Calculated properties

TaWGe (space group No. 157)
functional: DFT-r2SCAN
N(E) within ~0.4 eV of E_F: 0.376 states/eV per atom

ScHfAg₄ (space group No. 123), neutral Ag antisite on the Sc site, 24-atom host supercell
functional: DFT-r2SCAN
N(E) within ~0.4 eV of E_F: 0.473 states/eV per atom

CuAl2-type iron digermanide
functional: PBEsol+DMFT
largest screened d-shell local moment in the paramagnetic phase: 0.789 Bohr magnetons
instantaneous d-shell moment (maximum over sites): 1.824 Bohr magnetons

IrInO₄ (space group No. 109)
functional: DFT-r2SCAN
ΔE_f: -1.18 eV/atom

Ta₅W₃ (space group No. 123), (110) facet, 4.6 Å thick film
functional: DFT-HSE06
calculated band gap: 0.00 eV

Mn₂CoZn (space group No. 216), (110) facet, 4.0 Å thick film
functional: PBEsol+SOC
remark: doubtful
N(E) within ~0.2 eV of E_F: 0.789 states/eV per atom

Pb₃CdSSe₃ (space group No. 1), neutral Cd antisite on the Pb site (site 1 of 3), 32-atom host supercell
functional: DFT-HSE06
calculated largest energy gap near the Fermi level: 1.432 eV
calculated electronic gap between occupied and empty levels: 1.432 eV

ZrSn3S7Te (space group P3m1), neutral Sn vacancy (site 1 of 3), 36-atom cell
functional: r²SCAN+D3(BJ)
average outward displacement of the defect's nearest neighbors: -0.054 angstrom
largest host-atom relaxation distance: 0.905 angstrom

La2RuIr3 (space group P63/mmc)
functional: PET-OMat-S (machine-learned potential)
shear modulus (VRH average): 57.38 GPa
Young's modulus (Voigt–Reuss–Hill average): 153.7 GPa
c11: 260.9 GPa
c12: 114.5 GPa
c13: 111.0 GPa
c33: 240.9 GPa

half-Heusler TiRhSb
functional: DFT (LDA)
remark: doubtful: it includes the strain energy of another functional's geometry
ΔE_f: -0.85 eV/atom

half-Heusler ErPtSb
functional: CHGNet 0.3.0 (machine-learned potential)
V/N: 23.7 Å³ per atom

C54 RuAl₂
functional: PBEsol+DMFT
largest screened d-shell local moment in the paramagnetic phase: 0.000 Bohr magnetons
instantaneous d-shell moment (maximum over sites): 1.399 Bohr magnetons

Y3NiCu2Al3 (space group P31m), neutral Cu-on-Y antisite, 27-atom cell, from the pure elements
functional: DFT-r2SCAN
ΔE_f: 2.42 eV

WTi2SnS8 (space group C2/m), neutral Sn-on-Ti antisite, 36-atom cell, from the pure elements
functional: PET-OMAD-S (machine-learned potential)
ΔE_f: 3.02 eV

Zr₄GaC₃ (space group No. 194)
functional: DFT-r2SCAN
N(E) within ~0.4 eV of E_F: 0.212 states/eV per atom

epsilon-tricobalt nitride, Ge-for-Co substitution, on 1 of 18 sublattice sites
functional: DFT-r2SCAN
remark: doubtful
substitution energy: 0.91 eV

Ca₃N (space group No. 193), C-for-N substitution, on 1 of 6 sublattice sites
functional: DFT-PBEsol
N(E) within ~0.4 eV of E_F: 0.576 states/eV per atom

ordered MoS₁.₅Te₀.₅ (space group No. 25), Bi-for-Mo substitution (site 4 of 4), on 1 of 8 sublattice sites
functional: r²SCAN+rVV10
remark: doubtful
total spin moment per cell: 0.371 Bohr magnetons
highest spin moment of any atom: 0.100 Bohr magnetons

HfAl, film, in (110) orientation,, thickness ≈ 12 Å, Ti substituted for the outermost Hf
functional: rev-vdW-DF2
E_vac − E_F: 3.71 eV

fcc iridium, substitutional Re impurity, dopant: Re, 6.25%
functional: DFT-r2SCAN
lattice constant a: 3.845 angstrom
average distance from the impurity site to the 12 nearest atoms: 2.705 angstrom
change in average atomic volume: 0.097 %

Ba₂Cu₄GeSb₃ (space group No. 115), neutral vacancy on the Cu sublattice (site 3 of 3), 30-atom supercell, referenced to the pure elements
functional: r²SCAN+SOC
remark: doubtful: it includes the strain energy of another functional's geometry
ΔE_f: 0.49 eV

Pt₇Sb (space group No. 225), In-for-Sb substitution, dopant: In, 12.5%
functional: DFT-PBEsol
N(E) within ~0.4 eV of E_F: 1.031 states/eV per atom

RuCo₂PtSi₂ (space group No. 99)
functional: PBEsol+DMFT
largest screened d-shell local moment in the paramagnetic phase: 0.388 Bohr magnetons
instantaneous d-shell moment (maximum over sites): 1.458 Bohr magnetons
m*/m_band: 1.395

KCrOsO₆ (space group No. 149), (112̄0) facet, 5.1 Å thick film
functional: DFT-HSE06
remark: not the ground state; doubtful: this k-mesh is coarse for a metal
CBM depth below vacuum: 3.85 eV